DFT results

Formula & Symmetry & System & Functional & Remark & Result \\
\hline
O at an interstitial site in amorphous In-Ga-Zn oxide (In:Ga:Zn = 2:1:2 at. ratio) & - & at a site where it rests at charge 0 as a peroxide ion, with O bonded to Ga at 1.97 Å, In at 2.24 Å, and O bonded to Zn at 1.98 Å, Zn at 2.00 Å, Zn at 2.43 Å, Fermi level at the conduction band minimum, against ½O2 & DFT (r2SCAN) & a learned potential made the glass; not checked against measurements, and a related check on crystals missed; a single hole may be bound too weakly; one site in one model; includes a lasting rearrangement of the glass & formation energy at charge -1 0.19 eV \\
rearranged form of bare C54-TiSi2(001), after adsorbing 7.7 O per nm² & - & removal of one surface atom as TiO2(g), 1.57 nm² slab cell & RPBE//r²SCAN+rVV10 & not checked against measurements; a rebuilt layer, which a real surface needn't reach; an upper bound & energy required for removal at the least strongly held site found, any ligands being taken from the surface 5.21 eV \\
intergranular diffusion of B along the Σ9 (114)[1-10] symmetric tilt boundary in bcc Mo & - & - & RPBE & the same calculation in r2SCAN missed its lab check & Arrhenius activation energy for diffusion along [1-10], including any point-defect formation term 1.82 eV; Arrhenius activation energy for diffusion along [22-1], including any point-defect formation term 3.30 eV; activation energy difference relative to bulk diffusion, along the easiest direction 0.62 eV; minimum Q_gb plus segregation energy, relative to lattice diffusion -2.57 eV \\
AlAs & F-43m & recoiling As atom, bonded to 4 Al, 144-atom cell at 0 K, kicked along [-0.2 -1 -0.57], 29° from pointing at a bonded neighbour, on a line that passes 1.2 Å from the Al atom 2.1 Å ahead & r²SCAN molecular dynamics & - & greatest distance of the primary recoil atom from its original site for an initial kinetic energy of 20.6 eV 3.99 Å; greatest distance of the primary recoil atom from its original site for an initial kinetic energy of 24.8 eV 5.08 Å; greatest distance of the primary recoil atom from its original site for an initial kinetic energy of 27.1 eV 5.31 Å; greatest distance of the primary recoil atom from its original site for an initial kinetic energy of 29.7 eV 6.37 Å \\
SiH2(CH3)2···Al(CH3)2Cl product complex formed by gas-phase ligand exchange between SiH2ClCH3 and Al(CH3)3 & - & singlet spin state & r²SCAN-D4//ωB97X-D3(BJ) & not checked against measurements & ΔH_298 with respect to the isolated reactants -111.1 kJ/mol \\
HfO4Si & I41/amd, no. 141 & Ti incorporated on the Hf sublattice, spin state with total moment 0 μB for defect charge 0 and 1 μB for defect charge -1 & hybrid DFT (HSE06) & - & total mass-weighted distortion ΔQ (0/-1) 1.52 amu^½ Å; maximum displacement of any atom between the q = 0 and q = -1 geometries 0.10 Å \\
cubic O3Y2 & Ia-3, no. 206 & Bi incorporated on the Y sublattice, charge -3, spin 1/2, on the Y site with 6 O at a mean 2.28 Å, about C1 symmetry, nucleus: O with 3 Y at 2.10 to 2.27 Å, 3.2 Å from the atom with the most spin & hybrid DFT (HSE06) & this charge is never the stable one & net p-electron spin within the atom's projector augmented-wave sphere 0.019 electrons \\
a shorted capacitor of wurtzite AlN (0001) between Pt(111) electrodes & - & 8 cation planes thick, fcc Pt strained to fit the film, abrupt single-domain model, with 1/3 N added for each outermost cation at its top interface, polarized away from the top interface, at the interface that the polarization points toward & r²SCAN+rVV10 & not checked against measurements; an electrode reconstructed & d_int (last cation plane of the film to first plane of the electrode) 2.34 Å; out-of-plane buckling of the electrode's atomic layer adjacent to the film 0.13 Å; Bader charge summed over the near half of the electrode, per interface area -7.04 e/nm²; mean Bader charge on the outermost nitrogen atoms of the film -2.35 e; greatest out-of-plane protrusion of the film's N atoms past its interfacial cation layer -0.64 Å \\
Co at the coherent interface of Cu(111) with two sheets of h-BN & - & one solute atom per 0.66 nm², matched at 1:1 surface cells, rotated by 0°, BN strained by 0.7% and 0.7% & RPBE+D4 & the same calculation in r2SCAN missed its lab check; an idealized interface, with no sites tried inside the BN; its dispersion energy is unsure; its electronic state is unsure; includes a transfer of charge that parted faces wouldn't have & change in Griffith work of interfacial separation per solute atom (Rice-Wang, negative if embrittling), solute on the BN fracture surface 3.76 eV \\
m-O2Zr & - & Zn incorporated on the Zr sublattice, spin state with total moment 1 μB for defect charge -1 and 0 μB for defect charge -2 & HISS & one charge is never the lowest (negative U); such values missed their lab check & classical (Franck-Condon) emission energy for radiative electron capture at charge -1 2.93 eV; E_abs for electron photoemission to the conduction band from q = -2 (vertical) 5.90 eV \\
the reaction Al(C2H5)3F* + ZrF3* → Al(C2H5)2F* + Zr(C2H5)F3* on Al-terminated D023-ZrAl3(110) & - & - & harmonic transition-state theory on rev-vdW-DF2 & this method missed its lab check on barriers; the path's real top is probably higher; only an estimate, as no saddle converged & log₁₀(k_1/s⁻¹), forward step, per site with θ = 1 for each adsorbed reactant, T = 200 °C 10.8; log₁₀(k_1/s⁻¹), forward step, per site with θ = 1 for each adsorbed reactant, T = 300 °C 11.1; log₁₀(k_1/s⁻¹), forward step, per site with θ = 1 for each adsorbed reactant, T = 400 °C 11.4; lg(k_rev/s⁻¹) at 300 °C, site-normalised, unit coverages 4.3 \\
amorphous Si44O66 (SiOₓ, x = 1.5) & - & one HF molecule, at one cell's bottleneck, in a ring of 8 Si and 7 O atoms, centred 1.81 Å from the nearest atom of the undisturbed glass, closest contact H to O 1.68 Å & r²SCAN+rVV10 & not checked against measurements; the glass is a bond-switching model & overall permeation barrier along the optimal minimum-energy path (MEP) through the glass, referenced to the isolated gas species 0.43 eV; diffusion energy barrier ΔE_diff (top of the easiest pathway through the glass, with the lowest-energy site as zero) 1.04 eV; ΔE_ZPE for the barrier to permeation 0.08 eV \\
hydroxylated α-Al2O3(0001), with 15.3 bridging OH per nm², then modified (OH replaced by Cl: 0.7 per nm²) & - & recoil ejection of Cl from the surface, kick along the outward normal to the Cl atom, which has 1 Cl-Al bond to the surface and is outermost, 1.37 nm² cell at 0 K & r²SCAN molecular dynamics & not checked against measurements; it probably comes clear as an ion, and the cost of making it neutral is counted; from the kinematics of one elastic head-on hit from behind, so not a sputtering threshold & minimum incident He ion energy to reach the recoil threshold 17.1 eV; minimum incident Ne ion energy to reach the recoil threshold 6.76 eV; minimum incident Ar ion energy to reach the recoil threshold 6.27 eV; minimum incident Kr ion energy to reach the recoil threshold 7.48 eV; minimum incident Xe ion energy to reach the recoil threshold 9.33 eV; minimum incident electron energy to transfer the threshold recoil energy 92.6 keV \\
aqueous reaction SiF3(CH=CH2) + HF → CH2(=CH2) + SiF4 & - & purely implicit solvation in pure water, undissociated molecules at 1 M & LC-ωPBE-D3(BJ)/SMD//B3LYP-D4 & checked against only a few measurements; the continuum hydrates HF too weakly & Gibbs free energy of reaction at 25 °C -96.7 kJ/mol \\
wet-etch step in which HF in water breaks the In-N bond of the InN cluster model InF2(H2O)-NHIn(OH)2(H2O) & - & 3 additional explicit water molecules, 1 M etchant, pathway in which the metal first binds the incoming group & PBE0-D3(BJ)/SMD//B3LYP-D4 & this method missed its lab check; the change with temperature is unreliable; the metal has fewer neighbors than in many solids, so may react far more easily than its film; the metal may hold too few waters; ωB97M-V's barriers on metals are below measured ones; forms with a further bridge, which can be much lower, were left out & log₁₀(k_TST/s⁻¹) per bond (80 °C, [etchant] = 1 M) 2.3 \\
surface reaction Si(CH3)3(OC(CH3)(CHC(CH3)(O)))(ads) → Si(CH3)2(OC(CH3)(CHC(CH3)(O)))(ads) + CH3(ads) on Cu(111) & - & - & harmonic transition-state theory on rev-vdW-DF2 & this method missed its lab check on barriers & log10 k_f(200 °C) in s⁻¹ -6.1; log10 k_f(300 °C) in s⁻¹ -3.0; log10 k_f(400 °C) in s⁻¹ -0.7; lg(k_rev/s⁻¹) at 300 °C, site-normalised, unit coverages 2.3; reactive sticking coefficient at 300 °C (log10) -13.1 \\
a free-standing (001) film of 6 cation layers cut from polar orthorhombic (Pca21) Hf0.5Zr0.5O2 & - & polar axis c, Hf and Zr in alternate planes, with 1 × (F⁻ added on the positive face and O replaced by F on the negative face) per 26 Å² cell & PBEsol on r²SCAN+rVV10 geometries & not checked against measurements; rough, as the bare film leaves this phase & E(modified film + released H2O) − E(bare film + consumed HF), per pair of charges added to the faces -1.275 eV \\
polar orthorhombic (Pca21) HfO2 with Gd on 6.25% of the cation sites and compensating vacancies on 1.56% of the O sites & - & (111) film at +1% biaxial strain, one quasi-random Hf30Gd2O63 cell, uniform polarization reversal with oxygen crossing the cation planes, through Pbcm & r²SCAN+rVV10 & 4f levels left out & volume per cation site at the transition state 33.41 Å³; calculated band gap (at the transition state) 3.89 eV \\
single Rh interstitial in amorphous sp² BN & - & total charge +1, sample mean over the set of cells & r²SCAN+rVV10 on r²SCAN geometries & not checked against measurements; the glass is a bond-switching model; the guest binds to a flaw of the glass in some cells; a saddle is unconfirmed & migration barrier over 10 Å from the lowest-energy site 2.67 eV \\
stepped W(110) surface with a single Zr adatom at a close-packed step & - & - & transition-state theory on PBEsol with r²SCAN+rVV10's prefactor & the same calculation in r2SCAN+rVV10 missed its lab check on barriers & step-down hop rate per path at 25 °C 1.2e-17 s⁻¹; step-down hop rate per path at 100 °C 9.9e-12 s⁻¹; step-down hop rate per path at 250 °C 5.4e-05 s⁻¹; step-down hop rate per path at 400 °C 0.29 s⁻¹ \\
gas-phase abstraction Rh(acac)(cod) + CH3 → Rh(cyclo[CH2CH2CHCHCH2CHCHCH])(acac) + CH4 & - & acac: acetylacetonate, cod: 1,5-cyclooctadiene & PW6B95-D3(BJ)//ωB97X-D3(BJ) & the same calculation in ωB97M-V missed its lab check on activation energies & enthalpy of the doublet transition state relative to the separated reactants at 298 K 22.5 kJ/mol \\
Ir(100) + 3.4 Br/nm² (adsorbed on the bare surface) & - & 1.18 nm² slab cell & r²SCAN+rVV10 & this method missed its lab check on level shifts & work function Φ 5.08 eV; ΔWF vs. unmodified surface -0.65 eV \\
hydroxylated anatase TiO2 (001) facet with 4.7 singly coordinated OH groups per nm² & - & Cl atom (bonded to Ti, and to Ti of the surface; accepting an H bond from O; one of 2 alike) of intact adsorbed TiCl4, at a coverage of 0.78/nm² & r²SCAN ΔSCF on r²SCAN+rVV10 geometries & its lab check passed, but had no case like this; the real surface's full reconstruction is left out; a bond of the surface opens & BE(Cl 2p3/2) relative to E_vac of the surface prior to adsorption (single-line experimental calibration) 204.64 eV \\
bare (111)-oriented rhodium surface & - & ordered monolayer of the thiol C6H6S (R-SH → RS* + ½ H2, R = phenyl), Γ = 4.6 molecules nm⁻², 2/cell & BEEF-vdW on rev-vdW-DF2 geometries & not checked against measurements & ΔE_rxn per molecule (vs uncoated surface + gas, negative if favourable) -1.50 eV; work function of the surface without the monolayer 5.36 eV \\